Sn₂CuNi in P3̄m1
functional: r2SCAN
resistivity–mean free path product in the basal plane: 8.592 10⁻¹⁶ Ω m²
ρλ along the c-axis: 12.23 10⁻¹⁶ Ω m²

AlCu in P6̄m2
functional: r2SCAN
resistivity–mean free path product in the basal plane: 14.45 10⁻¹⁶ Ω m²
ρλ along the c-axis: 13.04 10⁻¹⁶ Ω m²

iridium (Ir), biaxially strained by +3% in the (001) plane, cell otherwise fixed
functional: r2SCAN
resistivity–mean free path product in the basal plane: 3.799 10⁻¹⁶ Ω m²
ρλ along the c-axis: 4.067 10⁻¹⁶ Ω m²
strain-induced change in total energy: 63.45 meV/atom
mean in-plane stress (negative in compression): 22.12 GPa

AlB2-type molybdenum diboride, using the NbB₂ cell parameters
functional: PBE+rVV10L
resistivity–mean free path product in the basal plane: 5.891 10⁻¹⁶ Ω m²
ρλ along the c-axis: 4.546 10⁻¹⁶ Ω m²

rock-salt niobium carbide in Fm3̄m, biaxially strained by +1.6% in the (111) plane, cell otherwise fixed
functional: r2SCAN
resistivity–mean free path product in the basal plane: 7.388 10⁻¹⁶ Ω m²
ρλ along the c-axis: 7.159 10⁻¹⁶ Ω m²
strain-induced change in total energy: 12.84 meV/atom
mean in-plane stress (negative in compression): 11.03 GPa

γ-CuTi-type AgZr, at a pressure of 9 GPa
functional: r2SCAN
resistivity–mean free path product in the basal plane: 11.51 10⁻¹⁶ Ω m²
ρλ along the c-axis: 15.57 10⁻¹⁶ Ω m²

bcc lithium, biaxially strained by -1.6% in the (001) plane
functional: r2SCAN
resistivity–mean free path product in the basal plane: 9.671 10⁻¹⁶ Ω m²
ρλ along the c-axis: 9.701 10⁻¹⁶ Ω m²
strain-induced change in total energy: -0.284 meV/atom
mean in-plane stress (negative in compression): 0.032 GPa

CuAgGe₂ in P3̄m1, using the AgCuSn₂ cell parameters
functional: PBEsol
resistivity–mean free path product in the basal plane: 9.529 10⁻¹⁶ Ω m²
ρλ along the c-axis: 17.74 10⁻¹⁶ Ω m²

Ga₂AgTi in P3m1, using the TiAgAl₂ cell parameters
functional: PBEsol
resistivity–mean free path product in the basal plane: 9.963 10⁻¹⁶ Ω m²
ρλ along the c-axis: 16.19 10⁻¹⁶ Ω m²

Ga₃Ta in I4/mmm, biaxially strained by +2.4% in the (001) plane
functional: r2SCAN
resistivity–mean free path product in the basal plane: 44.81 10⁻¹⁶ Ω m²
ρλ along the c-axis: 40.50 10⁻¹⁶ Ω m²
strain-induced change in total energy: 17.65 meV/atom
mean in-plane stress (negative in compression): 7.124 GPa

B2 CoAl in Pm-3m, +0.8% biaxial strain in the (001) plane
functional: r2SCAN
resistivity–mean free path product in the basal plane: 18.39 10⁻¹⁶ Ω m²
ρλ along the c-axis: 21.24 10⁻¹⁶ Ω m²
strain-induced change in total energy: 1.749 meV/atom
mean in-plane stress (negative in compression): 3.006 GPa

CoCuAl3 in P3m1
functional: r2SCAN
resistivity–mean free path product in the basal plane: 13.08 10⁻¹⁶ Ω m²
ρλ along the c-axis: 24.65 10⁻¹⁶ Ω m²
Voigt-Reuss-Hill Poisson ratio ν_VRH: 0.220
polycrystalline P-wave velocity: 7.317 km s⁻¹
polycrystalline transverse sound velocity: 4.382 km s⁻¹
Debye temperature (elastic): 600.8 K

hexagonal close-packed titanium, biaxially strained by +3% in the (0001) plane
functional: PW91
resistivity–mean free path product in the basal plane: 11.94 10⁻¹⁶ Ω m²
ρλ along the c-axis: 11.67 10⁻¹⁶ Ω m²
strain-induced change in total energy: 16.04 meV/atom
mean in-plane stress (negative in compression): 5.285 GPa

α-Ta2C in P-3m1
functional: r2SCAN
resistivity–mean free path product in the basal plane: 24.08 10⁻¹⁶ Ω m²
ρλ along the c-axis: 19.70 10⁻¹⁶ Ω m²

diyttrium carbide (Y₂C) in R3̄m
functional: r2SCAN
resistivity–mean free path product in the basal plane: 16.73 10⁻¹⁶ Ω m²
ρλ along the c-axis: 51.16 10⁻¹⁶ Ω m²

hcp rhenium
functional: PBEsol
resistivity–mean free path product in the basal plane: 6.839 10⁻¹⁶ Ω m²
ρλ along the c-axis: 4.479 10⁻¹⁶ Ω m²

hcp hafnium, biaxially strained by +2% in the (0001) plane, cell otherwise fixed
functional: PBEsol
resistivity–mean free path product in the basal plane: 14.25 10⁻¹⁶ Ω m²
ρλ along the c-axis: 12.09 10⁻¹⁶ Ω m²
strain-induced change in total energy: 13.73 meV/atom
mean in-plane stress (negative in compression): 4.892 GPa

AlMoC2 in P-6m2, on the lattice of AlNbC2
functional: PBEsol
resistivity–mean free path product in the basal plane: 16.72 10⁻¹⁶ Ω m²
ρλ along the c-axis: 8.290 10⁻¹⁶ Ω m²

AlRu₂Ti in P4/mmm
functional: PBEsol
resistivity–mean free path product in the basal plane: 10.84 10⁻¹⁶ Ω m²
ρλ along the c-axis: 7.556 10⁻¹⁶ Ω m²

AlB2-type scandium diboride
functional: PW91
resistivity–mean free path product in the basal plane: 9.471 10⁻¹⁶ Ω m²
ρλ along the c-axis: 11.63 10⁻¹⁶ Ω m²

rock-salt ZrN in Fm-3m, +1.2% biaxial strain in the (001) plane
functional: r2SCAN
resistivity–mean free path product in the basal plane: 6.911 10⁻¹⁶ Ω m²
ρλ along the c-axis: 6.622 10⁻¹⁶ Ω m²
strain-induced change in total energy: 6.514 meV/atom
mean in-plane stress (negative in compression): 6.848 GPa